First-principles data

With r2SCAN meta-GGA, we obtain for Zn₂CdRb₃F₉ (P3̄m1) an E_form of -2.79 eV/atom.
With r2SCAN meta-GGA, we obtain for Sc4NiPt3 (Pmmm) an E_form of -1.10 eV/atom.